According to PET-OMat-S (machine-learned potential), Cd4MgZnSe5Te (#8) has a lowest zone-centre optic mode frequency (negative when imaginary) of 35.65 cm-1. According to r²SCAN+rVV10, thallium lead sulfide (Tl2Pb2S3) (#12) (+2% equibiaxial strain in (001), other strain components zero) has a computed smallest valence-to-conduction band gap at the same k-point of 1.136 eV.